First-principles data

We ran GGA-PBEsol on Cd2Ge2PAs3 (C2, #5) and found that its volume is 24.2 Å³/atom.
When Sc6S5 (C2/m) is calculated with GGA-PBEsol, the volume is 18.1 Å³/atom.
When Na2TlPS4 (I-42m, #121) is calculated with r²SCAN, the volume is 25.0 Å³/atom.
When PtV2S6 (C2/m, #12) is calculated with rVV10, the volume is 18.2 Å³/atom.
When ordered Ta0.5Nb0.5W3 (Pmmm, #47) is calculated with GGA-PBEsol, the volume is 16.1 Å³/atom.
When Mg2CdZnO4 (Cm, #8) is calculated with MACE-MPA-0 (machine-learned potential), the volume is 13.3 Å³/atom.
When Ni2Pt2TiSi3 (P2, #3) is calculated with PET-OMat-S (machine-learned potential), the volume is 13.5 Å³/atom.
When Cu3Al2GaTe6 (P31m, #157) is calculated with r²SCAN, the volume is 27.6 Å³/atom.
We ran r²SCAN on Ta5W4Al (P4/mmm, #123) and found that its volume is 16.8 Å³/atom.
When TiTaAl4 (Cmcm, #63) is calculated with r²SCAN+SOC, the volume is 15.8 Å³/atom.
When Mg3Ni2In2 (R-3m) is calculated with PET-OMat-S (machine-learned potential), the volume is 18.0 Å³/atom.
When CaPb2Te3 (Immm, #71) is calculated with r²SCAN, the volume is 34.3 Å³/atom.